First-principles data

Compound, Symmetry, Functional, Remark, Mixing enthalpy with respect to Fm-3m SnAs and Fm-3m SnSb [meV/atom]
ordered SnSb₀.₂₅As₀.₇₅, Pm-3m, PBEsol, doubtful: the cell and its end members may not have kept one structure, 32.44